Computed values

| crystal | symmetry | system | functional | remark | result |
|---|---|---|---|---|---|
| AlBN2 | P3m1 | - | PET-OMat-S (machine-learned potential) | - | formation energy -0.98 eV per atom |
| ordered Ga0.75Al0.25Se0.75S0.25 | P3m1 | (0001) in-plane biaxial strain of -0.75% | r2SCAN+D3(BJ) | - | energy relative to the unstrained cell 1.214 meV/atom; mean in-plane stress, positive in tension -1.003 GPa |
| GeBi2S2Te2 | Pmm2 | at 1 GPa | r2SCAN+SOC | - | volume 30.1 Å³ per atom |
| CdMgSSe2Zn | P1 | 56% unlike-species pairs, P1 ordering | HSE | - | formation energy -1.02 eV per atom |
| Hf2TiS5Se | P3m1 | on the lattice of Hf2SnS5Se | r2SCAN+D3(BJ) | - | mean distance to the nearest neighbour 2.532 Å; mean distance from the Ti site to its 6 nearest neighbours 2.480 Å |
| Al2AsGa3NP3 | C222_1 | - | GFN1-xTB (tight binding) | - | volume 19.9 Å³ per atom |
| SrAsH | R3m | +1.5% biaxial strain in the (0001) plane | r2SCAN+rVV10 | - | hole mass (harmonic mean over directions) 0.285 m_e; median energy of the optical transitions 4.535 eV; energy relative to the unstrained cell 2.202 meV/atom; mean in-plane stress, positive in tension 1.098 GPa |
| UIr3B2 | P6/mmm | +1.5% uniaxial strain along [0001] | LDA | - | lowest optical phonon at the zone centre (negative if imaginary) 69.59 cm⁻¹ |
| UNBr | P4/nmm | - | rVV10 | - | bulk modulus 45 GPa |
| ordered Ta0.5Nb0.5N | Pmma | - | HSE | - | formation energy -1.24 eV per atom |
| Sn3Pb3S2Te4 | Pm | +1% uniaxial strain along [100] | r²SCAN | - | volume 31.6 Å³ per atom |
| Ag2S3Si | Cc | - | GGA-PBEsol | doubtful | hole mass (harmonic mean over directions) 0.768 m_e |